DFT results

hybrid DFT (HSE06) gives Cd₃Pt₄Cu in I4/mmm a calculated E_gap of 0.00 eV.
DFT-PBEsol gives Na₃GaP₂O₈ in C2/m an orientationally averaged effective hole mass (harmonic average) of 1.891 m₀, an isotropic shear modulus μ (Hill approximation) of 46.46 GPa, an E_VRH of 118.1 GPa, a Voigt-Reuss-Hill Poisson ratio ν_VRH of 0.271 and a speed of sound (longitudinal, polycrystalline) of 6.505 km s⁻¹.
WC gives MgTaPt₆ in Cmmm (remark: doubtful: it includes the strain energy of another functional's geometry) a formation energy referenced to the I4/mmm phases of TaPt₃ and MgPt₃ of -2.007 meV atom⁻¹.
DFT (r2SCAN) predicts that Ta8Ni3C in P422 has an enthalpy of formation of -0.20 eV/atom.